First-principles data

DFT (LDA) run on Ca2SnTe3 (P-3m1) finished: average volume per atom = 30.3 Å3/atom
DFT (PBEsol) run on FePt5 (Cmmm), ferromagnetic (001) sheets with alternating magnetization finished: average DOS within approximately ±0.4 eV of the Fermi level = 1.054 states/eV per atom, highest spin magnetic moment among all atomic sites = 3.203 μB, ΔE relative to the FM-initialized calculation = -6.75 meV per Fe atom